Re2TbSiC [Cmcm] / r2SCAN meta-GGA / Im ε_inter at ħω = 0.5 eV: 58 / Im ε_inter at ħω = 0.75 eV: 48 / Im ε_inter at ħω = 1 eV: 41 / Im ε_inter at ħω = 1.25 eV: 33 / Im ε_inter at ħω = 1.5 eV: 28 / Im ε_inter at ħω = 2 eV: 22
EuBiW2O9 [Pnma] / r2SCAN meta-GGA / V_zz at the Bi nucleus: -39.0 ×10²¹ V/m² / asymmetry parameter of the electric field gradient at Bi: 0.48 / abs(C_Q) for Bi: 398 MHz / highest-frequency Bi NQR line: 65.1 MHz
Cr2CuSrO8 [P-1] / r2SCAN meta-GGA / heat of formation: -1.94 eV/atom
KMgPO4 [P21/c] / r2SCAN meta-GGA / average volume per atom: 14.8 Å³/atom
ErCsP4O12 [P21/c] / r2SCAN meta-GGA / average volume per atom: 13.4 Å³/atom
Ta3Ga2C [P4132] / r2SCAN meta-GGA / abs(C_Q) for Ga: 20.6 MHz / highest-frequency Ga NQR line: 10.3 MHz / V_zz at the C nucleus: -0.86 ×10²¹ V/m² / asymmetry parameter of the electric field gradient at C: 0.00
Al16Si2B6O37 [C2/m] / r2SCAN meta-GGA / G: 97.2 GPa / Young's modulus (Y): 245 GPa / Poisson coefficient: 0.26 / crystallographic density D_x: 3.07 g/cc / bulk modulus B: 165 GPa / universal anisotropy index (5G_V/G_R + K_V/K_R − 6): 0.30
Sc5CCl8 [C2/m] / r2SCAN meta-GGA / unscreened Drude plasma energy: 1.92 eV / smallest principal Drude plasma energy ħω_p: 0.29 eV / position of the lowest plasmon resonance: 1.63 eV / width of the transparency window above the plasmon: 0.14 eV / absorptance averaged over the solar spectrum in the opaque limit: 73 % / daylight transmittance of a 10 nm film: 60 %
Be2MgN2 [P-3m1] / r2SCAN meta-GGA / abs(C_Q) for Be: 0.173 MHz / highest-frequency Be NQR line: 0.087 MHz / V_zz at the N nucleus: 0.61 ×10²¹ V/m² / asymmetry parameter of the electric field gradient at N: 0.00 / abs(C_Q) for N: 0.300 MHz / highest-frequency N NQR line: 0.225 MHz
Y2CoSi3 [P6/mmm] / r2SCAN meta-GGA / electronic density of states at the Fermi level N(E_F): 0.47 per eV per atom
Ba3CaFe2O9 [P63/mmc] / r2SCAN+U shifted to the HSE06 gap / refractive index for 589 nm light polarised normal to the c axis: 2.47 / refractive index along the c axis at 589 nm: 2.61
TiMgO3 [I4/mcm] / r2SCAN + SOC / valence-band spin splitting: 0.00 meV / valence-band spin-splitting coefficient α: 0.00 eV Å / conduction band spin-splitting energy: 0.00 meV / conduction-band spin-splitting constant α: 0.00 eV Å
TiCr2Ag3Se6 [C2/m] / HSE06 hybrid DFT / calculated bandgap: 1.02 eV
SnGaPd4Sc2 [R-3m] / r2SCAN meta-GGA / Sc 3d electron count per atom (filled states): 1.7 / DOS-weighted average of E − E_F over occupied Sc 3d states: -2.74 eV / Pd 4d electron count per atom (filled states): 9.3 / DOS-weighted average of E − E_F over occupied Pd 4d states: -3.58 eV / Ga 4s electron count per atom (filled states): 1.2 / DOS-weighted average of E − E_F over occupied Ga 4s states: -7.05 eV
GaCo2Dy6 [Immm] / r2SCAN meta-GGA / shortest Co–Co distance: 2.20 Å / Dy–Co nearest-neighbor distance: 2.70 Å / Dy–Ga nearest-neighbor distance: 3.00 Å
Sn5In7Ba [Imm2] / r2SCAN meta-GGA / shortest In–In distance: 3.03 Å / In–Sn nearest-neighbor distance: 3.10 Å / Ba–In nearest-neighbor distance: 3.68 Å
SnInPt5 [P4/mmm] / r2SCAN meta-GGA / Pt 5d electron count per atom (filled states): 9.0 / DOS-weighted average of E − E_F over occupied Pt 5d states: -2.96 eV / In 5s electron count per atom (filled states): 1.1 / DOS-weighted average of E − E_F over occupied In 5s states: -6.65 eV / In 5p electron count per atom (filled states): 2.1 / DOS-weighted average of E − E_F over occupied In 5p states: -4.66 eV
Ti3CBi [Cmcm] / r2SCAN meta-GGA / electronic density of states at the Fermi level N(E_F): 0.57 per eV per atom
HfNb3P6O24 [R3] / r2SCAN meta-GGA / energy above the convex hull: 0.0 meV per atom / atomisation energy per atom: 6.06 eV/atom / crystallographic density D_x: 3.45 g/cc / ΔE_f with SOC: -2.706 eV/atom
Sn5Pd3La2 [Ibam], recoil-free γ-ray resonance absorption by tin-119 / r2SCAN meta-GGA / ⟨δ⟩ relative to CaSnO3 or SnO2: 1.89 mm/s
Ru5Nb2MgB2 [P4/mbm] / r2SCAN meta-GGA / plasma energy ħω_p: 3.71 eV / rms Fermi velocity ⟨v_F²⟩^(1/2): 3.56 ×10⁵ m/s / figure of merit ρ_0λ: 14.1 ×10⁻¹⁶ Ω m² / smallest intraband plasma frequency: 2.64 eV / max. plasma freq.: 5.24 eV / ρ_0λ along the best axis: 7.63 ×10⁻¹⁶ Ω m²
WU3Rb2O12 [C2/m] / r2SCAN+U shifted to the HSE06 gap / n(0): 1.97 / ε_∞: 3.86 / refractive index at 589 nm: 2.02 / Δn (long-wavelength limit): 0.021 / Δn at 589 nm: 0.017 / Abbe number (ν_d): 21
C14H14Br2N6O [P-1] / r2SCAN+rVV10 / energy above the convex hull: 280 meV per atom / atomisation energy per atom: 4.81 eV/atom / crystallographic density D_x: 1.86 g/cc
InAg2Ca [P63/mmc] / r2SCAN meta-GGA / heat of formation: -0.33 eV/atom